We ran PBEsol on Ni7Fe3 (C2/m) (+3% biaxial strain in the (001) plane) (remark: doubtful: the average over energy may be far from the value at the Fermi level itself, and can even change the other way) and found that its electronic density of states near the Fermi level (within about 0.2 eV) is 0.877 states/eV per atom.
We ran PBEsol on BaSi4O9 (C2) and found that its atomic volume is 11.3 Å³ per atom.
When Ni6TaSi (P4/mmm) is calculated with PET-OMat-S (machine-learned potential), the frequency of the lowest Γ-point optical mode (negative values denote imaginary frequencies) is 130.6 1/cm.
We ran PBEsol on Sc4PdAg2Ga (R-3m) and found that its bulk modulus B is 98 GPa.
We ran HSE06 on SrSiTaVO8 (P3) and found that its electron effective mass m* is 3.90 mₑ.
We ran r²SCAN on CuFe2Se4 (C2/m) and found that its E_form is -0.22 eV per atom.
We ran LDA on SnNiLa2O6 (P4/mmm) (at 4.5 GPa) and found that its electronic density of states near the Fermi level (within about 0.2 eV) is 0.150 states/eV per atom, its spin polarization near EF is 1.95 % and its maximum spin magnetic moment on a single atom is 0.453 Bohr magnetons.
When rutile SnO2 (P42/mnm) is calculated with vdW-DF-cx (remark: doubtful: it includes the strain energy of another functional's geometry), the E_form is -1.88 eV per atom. When it is measured, the formation enthalpy is -580.7 kJ/mol (tetragonal, 298 K).
We ran LDA on Mo3ZrS6Te2 (P3m1) and found that its electronic density of states near the Fermi level (within about 0.4 eV) is 0.204 states/eV per atom.
When BiAlBa2O6 (Fm-3m) is calculated with PBEsol, the longitudinal acoustic velocity (polycrystalline average) is 5.881 km/s, the vt (polycrystal) is 3.478 km/s and the Debye characteristic temperature from elastic data is 483.9 K.
We ran PBEsol on TaBi2SbO8 (P2/c) and found that its theoretical E_gap is 2.36 eV.
We ran PET-MAD-S 1.6 (machine-learned potential) on Zn2BaRb2S4 (P1) and found that its bulk modulus B is 29 GPa.
When MnFeCo6 (Cmmm) is calculated with HSE06, the electronic density of states near the Fermi level (within about 0.4 eV) is 0.406 states/eV per atom, the spin polarization near EF is -51.01 % and the maximum spin magnetic moment on a single atom is 3.692 Bohr magnetons.
We ran HSE06 on NiFeCaSi2 (I-4m2) and found that its C44 is 91.26 GPa, its νH is 0.191, its longitudinal acoustic velocity (polycrystalline average) is 7.128 km/s, its vt (polycrystal) is 4.407 km/s and its Debye characteristic temperature from elastic data is 588.3 K.
We ran HSE06 on BaCaZrTiO6 (P4mm) and found that its theoretical E_gap is 3.08 eV.
We ran r²SCAN on Cu2YMnSe4 (I-42m) and found that its electronic density of states near the Fermi level (within about 0.2 eV) is 0.470 states/eV per atom, its spin polarization near EF is 97.16 % and its maximum spin magnetic moment on a single atom is 4.179 Bohr magnetons.